Calculated properties

1. magnesium nitride (Mg₃N₂) (#164): HSE06 (remark: doubtful: it includes the strain energy of another functional's geometry) E_form -0.65 eV/atom; vs lab value: Mg3N2 (Ia-3): formation enthalpy -115.2 kcal/mol (298 K)
2. CsTaCl6 (R-3): PBEsol E_form -1.63 eV/atom; vs lab value: CsTaCl6 (phase not stated): formation enthalpy -1410 kJ/mol (single crystal, 298 K)
3. PdAg₂Sn₄ (#12): OFR2 volume 21.9 A^3/atom
4. TaNb₆WC₄ (#156): HSE06 volume 13.7 A^3/atom
5. ordered AlP₀.₂₅As₀.₇₅ (#38): r²SCAN+D4 hole effective mass m_h* harmonically averaged over directions 0.289 m₀
6. WMo2Se6 (P-6m2): DD-r²SCANH calculated min. direct gap 1.875 eV
7. La₂Pd₂Tl (#127), at 4.5 GPa: PBEsol (remark: doubtful) electronic density of states near the Fermi level (within about 0.2 eV) 0.531 states/eV per atom
8. AlB₂N₂As (#156): rSCAN (remark: doubtful: the gap is so narrow that the bands may be crossed or inverted) calculated E_gap 0.13 eV
9. ZrSnPt3Se10 (P3m1), +0.8% biaxial strain in the (0001) plane: vdW-DF-C09 electronic density of states near the Fermi level (within about 0.4 eV) 0.204 states/eV per atom
10. HfPt₂S₆ (#12): vdW-DF-C09 calculated E_gap 0.80 eV
11. Mg₃Sn₃Se₂Te₄ (#12), +2% uniaxial strain along [001]: r2SCAN calculated min. direct gap 0.721 eV
12. Mn₅Fe₂Co₃ (#123): PET-OMat-S (machine-learned potential) E_form 0.01 eV/atom